DFT-PBE gives the Y-Pt compound YPt2 in Fd-3m a mean density of states in a window of roughly ±0.2 eV centred on EF of 0.581 states/eV per atom.